SrPdPb3 (I4mm) was studied in PBEsol+DMFT, where its largest persistent d-electron local moment in the paramagnet equals 0.000 μB, its largest instantaneous d-shell magnetic moment equals 0.643 μB and its mass enhancement m*/m equals 1.003.
TiPd (No. 129) (cell parameters taken from TiAg) was studied in PBEsol+DMFT, where its largest persistent d-electron local moment in the paramagnet equals 0.208 μB, its largest instantaneous d-shell magnetic moment equals 1.654 μB and its mass enhancement m*/m equals 1.199.